Pr2Ni7P4(130) surface [Pmn2_1, #31], NM calculation / DFT-r2SCAN / WF 3.95 eV
Sc2CO [R-3m] / DFT-PBEsol / surface energy for the energetically favored orientation and termination 1.29 J/m² / work function of the most stable termination of the lowest-energy surface 3.33 eV
MgBe2Te3 [Cc] / r2SCAN+rVV10 / E_form of the lowest-energy stoichiometric antisite pair 0.04 eV
V4GaC3 [P6_3/mmc, #194], selenium at an interstitial site / DFT-r2SCAN / Se binding energy (one added atom) -4.28 eV / change in cell volume induced by one extra selenium atom 20.7 Å3 / ΔM_tot of the cell on adding one Se atom 0.00 Bohr magnetons